First-principles data

| compound | space group | method | V/N [Å3/atom] |
|---|---|---|---|
| In3BP4 | Amm2, No. 38 | MACE-MPA-0 (machine-learned potential) | 22.5 |